Computed values

C6H5NO3 (space group P21/m) / r2SCAN+D3(BJ) / hole mass (harmonic mean over directions): 2.662 m_e
zirconium(IV) silicate (space group Pmmm, No. 47) / r²SCAN / hole mass (harmonic mean over directions): 2.418 m_e
Sr4MgSe5 (space group I4/mmm, No. 139) / TPSS / hole mass (harmonic mean over directions): 0.492 m_e
AgNCO (space group P21/m) / r2SCAN+D3(BJ) (remark: doubtful) / hole mass (harmonic mean over directions): 1.574 m_e
Y2C3N6 (space group C2/m), +2.4% biaxial strain in the (001) plane, other dimensions held / SCAN (remark: doubtful) / hole mass (harmonic mean over directions): 1.624 m_e
Ba2HgP2 (space group Cmc21, No. 36) / r²SCAN / hole mass (harmonic mean over directions): 0.312 m_e
Al4PAs3 (space group Amm2) / GGA-PBEsol / hole mass (harmonic mean over directions): 0.255 m_e
hexagonal dilithium peroxide, ε_biax = -4.5% in the (10-10) plane / AM05 (remark: doubtful) / hole mass (harmonic mean over directions): 1.771 m_e
ordered Si0.8Ge0.2S0.2Se1.8 (space group Cm, No. 8) / r2SCAN+D3(BJ) / hole mass (harmonic mean over directions): 0.438 m_e
Ga2Al5P7 (space group R3m, No. 160), under uniaxial strain of +1% in the [11-20] direction / GGA-PBEsol / hole mass (harmonic mean over directions): 0.343 m_e / energy relative to the unstrained cell: 0.768 meV/atom / uniaxial stress, positive in tension: 1.246 GPa
Sr4CuAuSb2 (space group P4/mmm) / mBJ (remark: doubtful: the gap is so narrow that the bands may be inverted) / hole mass (harmonic mean over directions): 0.099 m_e
Na2Li2TiS2O2 (space group C2/m, No. 12) / TASK / hole mass (harmonic mean over directions): 0.591 m_e
Cd4MgHgBe2Te8 (space group Imm2), +1.2% shear strain between [001] and [010] / GGA-PBEsol / hole mass (harmonic mean over directions): 0.200 m_e / energy relative to the unstrained cell: 0.321 meV/atom / shear stress: 0.278 GPa
CdHfN2 (space group I41/amd, No. 141) / DFT-LDA / hole mass (harmonic mean over directions): 0.584 m_e
defect chalcopyrite CdAl2Se4 (space group I-4) / DFT-LDA / hole mass (harmonic mean over directions): 0.369 m_e
CH7N7O4 (space group Pc) / rVV10 (remark: doubtful) / hole mass (harmonic mean over directions): 4.513 m_e